Calculated properties

[PBE] As1 Ga6 P3 Sb2 (space group P1): hole mass (harmonic mean over directions) = 0.119 m_e
[PET-MAD-S 1.6 (machine-learned potential)] Al3 Mg5 (space group C2): shear modulus (Hill average) = 19.25 GPa, Young's modulus (Hill average) = 51.25 GPa, Poisson's ratio (Hill average) = 0.331